Calculated properties

According to HISS, interstitial O near the a-Al2O3/a-SiO2 interface (interface 1, 3.4 Å into a-Al2O3, charge +1: bonded to 1 O + 1 Si, charge -2: bonded to 2 Si) (remark: one site in one model; the defect moves or rebonds away from this site; its depth differs with its charge; the same calculation in HSE06 missed its lab check) has an effective correlation energy U (charge 0) of 2.17 eV. According to rev-vdW-DF2, the band of the Ga-O stretch of O bonded to Ga and Ti (mixed with the Ti-O stretch of OH bonded to Ga and Ti; Ti-Cl stretch of Cl bonded to Ti; one mode per cell) at the reacting site after the step O-H* + TiCl4 → O-TiCl3* + HCl on OH-terminated amorphous InGaZnO4 (6.9 OH nm⁻²) (1.2 nm² supercell) (remark: one small patch, and a learned potential made the glass; the product may have lower forms) has a mean length of the stretching bonds of 1.895 Å. At the r2SCAN+rVV10 on rev-vdW-DF2 geometries level, an ordered monolayer of the alkene C8H3F5 (Si-H* + R-CH=CH2 → Si-CH2CH2R*, R = pentafluorophenyl) on H-passivated Si(111) surface with one H per top-layer Si (3.13 molecules/nm², 2 per cell) (remark: this kind of calculation missed its lab check; such changes were mostly too negative) shows a change in work function on coating (the step in the vacuum level, with no band bending) of 0.91 eV. According to r2SCAN, the 96 O atoms in amorphous gallium-zinc oxide (2:1 Ga:Zn) (no defects, quench #3) (remark: not checked against measurements; a learned potential made the glass) has a standard deviation over atoms of the initial-state O 1s shift of 0.43 eV, a lowest initial-state O 1s binding-energy shift (relative to their mean) of -1.10 eV and a highest initial-state O 1s binding-energy shift (relative to their mean) of 1.07 eV. According to r2SCAN+rVV10//rev-vdW-DF2, the splitting of surface-bound Ta(NH2)I4 into surface-bound TaI4 and NH2 on the nitrogen-terminated (10-11) face of the epsilon phase of TaN (remark: the same calculation in rev-vdW-DF2 missed its lab check; the barrier may be far too high, as the path may not begin at the reactant's lowest pose; only an estimate, as no saddle converged) has an activation barrier from the adsorbed reactant of 1.05 eV. According to r2SCAN ΔSCF on r2SCAN+rVV10 geometries, a C atom (in a molecule with no bond to the surface; bonded to N and 2 C) of intact adsorbed aniline on amorphous Si3N4 with 4.3 NH2 and 4.3 NH per nm² (coverage 0.86 per nm²) (remark: not checked against measurements; one small patch, and a learned potential made the glass; the surface is metastable, as it has a lower form) has a core-level C 1s binding-energy shift (relative to C bonded to N and 2 C in gaseous aniline) of -1.45 eV, an initial-state part of the C 1s shift (relative to C bonded to N and 2 C in gaseous aniline) of -0.40 eV and a final-state (screening) part of the C 1s shift (relative to C bonded to N and 2 C in gaseous aniline) of -1.05 eV. At the r2SCAN+rVV10 level, In on Ge's site in Ge4SeS3 (P-1) (an ordered alloy, on the 2i site with 3 S neighbours at a mean 2.44 Å) shows a Bader charge of the In atom (defect charge 0) of 0.97 e and a Bader charge of the In atom (defect charge -1) of 0.75 e. At the r2SCAN ΔSCF on r2SCAN+rVV10 geometries level, a surface Ti atom (bonded to 5 O and Cl; 2.7 Å below the adsorbate-free surface's top heavy atom) beside reacted F2 (split into 2 × F (on Ti)) on chlorinated rutile TiO2(110), with 2.6 terminal Cl and 2.6 bridging Cl per nm² (at a coverage of 0.87/nm²) (remark: its lab check passed, but had no case like this; its calibration, in a metal, may not carry over; other products may be lower; less sure, as electrons probably drifted into a level that the hole pulls down; less sure for a transition metal in a compound) shows a core-level Ti 2p3/2 binding energy (from the vacuum level of the adsorbate-free surface, calibrated to one measured line) of 464.14 eV. According to r2SCAN+rVV10//rev-vdW-DF2, the reaction CH3NC(CH2)NCH3* → CH3NC(CH2)NCH2* + H* on Al/Cu-terminated θ-CuAl2(101) (remark: the same calculation in rev-vdW-DF2 missed its lab check) has an activation barrier from the adsorbed reactant of 1.03 eV. According to optB88-vdW//rev-vdW-DF2, the loss of one H atom from adsorbed CH3CHCHCH2 to the Rh(100) surface, leaving CH2CHCHCH2* and H* (remark: the same calculation in rev-vdW-DF2 missed its lab check) has an activation barrier from the adsorbed reactant of 0.38 eV. At the RPBE on r2SCAN geometries level, the recoil ejection of MoN from the surface of initially bare Mo(110), then modified (added N: 3.6 per nm²) (kick along the outward normal to the group MoN as a whole with ligands that it shared with its neighbours, which has 10 Mo-Mo and 2 N-Mo bonds to the surface and whose Mo lies 1.08 Å below the highest atom, 0.84 nm² cell at 0 K) (remark: the same calculation in r2SCAN missed its lab check on differences between elements' cohesive energies) shows a frozen-atom removal energy (to take neutral MoN far away with every atom frozen) of 9.68 eV. At the r2SCAN level, the complex formed by O-site F and a H interstitial defect (F_{O}–H_{i}) in alpha-SnO (charge state 0) (remark: such values missed their lab check) shows an initial-state O 1s binding-energy shift from the perfect crystal (mean over 2 atoms 2.5 Å from the defect's centre) of 0.07 eV, an initial-state O 1s binding-energy shift from the perfect crystal (mean over 2 atoms 2.6 Å from the defect's centre) of 0.10 eV, an initial-state O 1s binding-energy shift from the perfect crystal (one atom 3.8 Å from the defect's centre) of 0.00 eV and an initial-state O 1s binding-energy shift from the perfect crystal (one atom 4.9 Å from the defect's centre) of 0.00 eV.